Computed values

a V_O defect in the TiN(001)–a-HfO2–TiN(001) sandwich (in the a-HfO2 dielectric, 6.2 Å from the terminating plane of the electrode at interface 1, first shell of 3 Hf, density per area 8.6×10¹³ cm⁻²) was studied in LAK (remark: one site in one model; includes a wider rearrangement of the stack; a lone defect's would differ; not checked against measurements), where its formation energy at the metal gate Fermi level, chemical potential from O2 molecules equals 6.41 eV, its energy cost of moving oxygen from this site to an interstitial site deep in the electrode (negative when favourable) equals 8.32 eV, its energy to transfer this site's O onto an already vacant N site of the electrode (negative if energetically favourable) equals 1.90 eV and its ΔE(O: this site → nearer interface), negative if favorable equals 2.17 eV.
An O atom (bonded to 1 In and 3 Zn; 3.30 Å from the defect) at an O vacancy holding one H (charge +1; as H on metal; the missing O was bonded to 4 Zn; nearest metals Zn at 2.1 Å, Zn at 2.3 Å, Zn at 2.4 Å, Zn at 2.6 Å and Zn at 3.3 Å) in amorphous In-Ga-Zn oxide (In:Ga:Zn = 1:1:4) was studied in r2SCAN (remark: such values missed their lab check; a learned potential made the glass; includes a lasting rearrangement of the glass; the sign means little, as η is near 1), where its ¹⁷O NMR quadrupolar coupling parameter C_Q equals 1.93 MHz and its electric-field-gradient (EFG) asymmetry η equals 0.98.
one Fe atom on free-standing monolayer 1H-WSe2 with two Se vacancies, one in each face and as close as they can be (at the transition state for passing through) was studied in r²SCAN+rVV10, where its distortion energy of the sheet equals 3.71 eV.
An In atom (neighbours O at 2.10, 2.11, 2.14, 2.16, 2.31 and 2.37 Å; nearest metal In at 2.99 Å; 4.02 Å from the defect) at an O vacancy holding one H (charge 0; as H on metal; the missing O was bonded to 2 In, 1 Ga and 1 Zn; nearest metals In at 1.9 Å, In at 2.0 Å, In at 2.6 Å, In at 2.8 Å and Ga at 3.4 Å) in amorphous multicomponent oxide with In, Ga and Zn cations in a mole ratio of 2:3:1 was studied in HSE06 on r²SCAN geometries (remark: not checked against measurements; a learned potential made the glass; this method's Ga and In couplings were 30 to 70% too small in two measured radicals; the isotropic part lacks core polarization; this form is never the stable one in HSE06), where its isotropic hyperfine constant A_iso of ¹¹⁵In equals 70.8 MHz, its weakest principal hyperfine coupling to the indium-115 nucleus equals 70.0 MHz, its principal value of A(¹¹⁵In) with the second-largest magnitude equals 70.2 MHz and its strongest principal hyperfine coupling to the indium-115 nucleus equals 72.2 MHz.